Crystal; Functional; Density of states N(E) averaged over approximately EF ± 0.4 eV [states/eV per atom]
hexagonal nickel(II) sulfide; r²SCAN; 0.676